r2SCAN run on Cu2RhBa, (11-20) film, ~8 Å thick, indexed on the ordered crystal's axes finished: computed VBM–CBM gap = 0.00 eV
PBEsol run on tetragonal Al2ScSi (#119), (100) face, 3.9 Å thick layer finished: computed VBM–CBM gap = 0.00 eV
SOGGA run on monoclinic InPt2Y (#11), (010) face, 8.7 Å thick layer finished: computed VBM–CBM gap = 0.00 eV
r2SCAN run on tetragonal Mo4Ta5Hf (#123), (101) face, 12.6 Å thick layer finished: computed VBM–CBM gap = 0.00 eV